Simulation summary

Formula & Space group & Case & Theory & Calculated min. direct gap [eV] \\
\hline
BiSbSe$_3$ & - & freestanding sheet & GGA-PBEsol & 1.019 \\
triclinic Be$_4$I$_5$Br$_3$ & P1, triclinic & (001) biaxial strain, ε = -0.5% & HSE06@PBE & 5.376 \\